compound  symmetry  functional  frequency of the lowest Γ-point optical mode (negative values denote imaginary frequencies) [1/cm]
AlGaTe₃  Imma  PET-OMat-S (machine-learned potential)  -144.5